Compound & Symmetry & System & Method & Calculated minimum vertical band gap [eV] \\
\hline
antifluorite K$_{2}$Te & - & - & LDA & 1.942 \\
GeO$_{8}$Sn$_{3}$ & Pmmm, #47 & ε$_{biax}$ = -1.5% in the (001) plane, all other strains zero & GGA-PBEsol & 1.087 \\
BiNO$_{4}$ & I4$_{1}$/amd, #141 & - & HSE06@PBE & 4.310 \\
LuNaS$_{2}$ & R$\bar{3}$m, #166 & under uniaxial strain of +1.5% in the [1$\bar{1}$00] direction & HSE06@PBE & 4.384 \\